We ran r2SCAN on CaAgO2 [Pmma] and found that its real part of the dielectric function at 633 nm is 2.2 and its ε″(633 nm) is 9.8. We ran r2SCAN on In1 Sn1 Y1 [Cmcm] and found that its real part of the dielectric function at 633 nm is -5.5 and its ε″(633 nm) is 20.